{"compound": "Au2BrI", "space_group": "#101", "method": "PET-OMat-S+D3(BJ) (machine-learned potential)", "shear modulus (Hill average) [GPa]": 6.62, "Young's modulus (Hill average) [GPa]": 17.71, "elastic constant C11 [GPa]": 26.33, "elastic constant C12 [GPa]": 13.76, "elastic constant C13 [GPa]": 14.87, "elastic constant C33 [GPa]": 23.20}
{"compound": "TaPt4", "space_group": "#87", "method": "EAM (force field)", "shear modulus (Hill average) [GPa]": 26.88, "Young's modulus (Hill average) [GPa]": 77.26, "elastic constant C11 [GPa]": 263.1, "elastic constant C12 [GPa]": 200.5, "elastic constant C13 [GPa]": 206.6, "elastic constant C33 [GPa]": 198.4}
{"compound": "Sr4NiO6", "space_group": "R-3c", "method": "DFT (PBEsol)", "shear modulus (Hill average) [GPa]": 56.81, "Young's modulus (Hill average) [GPa]": 143.7, "elastic constant C11 [GPa]": 171.8, "elastic constant C12 [GPa]": 65.76}
{"compound": "PtGe2", "space_group": "Fm-3m", "method": "MACE-MPA-0 (machine-learned potential)", "shear modulus (Hill average) [GPa]": 29.26, "Young's modulus (Hill average) [GPa]": 81.14, "elastic constant C11 [GPa]": 158.6, "elastic constant C12 [GPa]": 99.73, "elastic constant C44 [GPa]": 29.14, "Poisson's ratio (Hill average)": 0.387}
{"compound": "KMnSbI6", "space_group": "#149", "method": "MACE-MPA-0 (machine-learned potential)", "shear modulus (Hill average) [GPa]": 4.66, "Young's modulus (Hill average) [GPa]": 12.15, "elastic constant C11 [GPa]": 24.17, "elastic constant C12 [GPa]": 11.41, "elastic constant C13 [GPa]": 6.02, "elastic constant C33 [GPa]": 9.83}
{"compound": "La6AlCrO2", "space_group": "Fm-3m", "method": "MACE-MPA-0 (machine-learned potential)", "shear modulus (Hill average) [GPa]": 28.89, "Young's modulus (Hill average) [GPa]": 74.71, "highest zone-centre vibration of the computed cell [cm⁻¹]": 275.3, "energy of mixing from La3AlO and La3CrO in the Pm-3m structure [meV/atom]": 1.920, "Poisson's ratio (Hill average)": 0.293, "longitudinal speed of sound in a polycrystal [km/s]": 4.039}
{"compound": "TaWGe2Si2", "space_group": "#123", "method": "SevenNet-l3i5 (machine-learned potential)", "shear modulus (Hill average) [GPa]": 86.22, "Young's modulus (Hill average) [GPa]": 224.5, "elastic constant C11 [GPa]": 264.9, "elastic constant C12 [GPa]": 166.1, "elastic constant C13 [GPa]": 107.9, "elastic constant C33 [GPa]": 414.6}
{"compound": "SnHgS2", "space_group": "#166", "method": "DFT (PBEsol)", "shear modulus (Hill average) [GPa]": 13.61, "Young's modulus (Hill average) [GPa]": 34.58, "elastic constant C11 [GPa]": 86.07, "elastic constant C12 [GPa]": 26.65, "elastic constant C13 [GPa]": 9.99, "elastic constant C33 [GPa]": 20.32}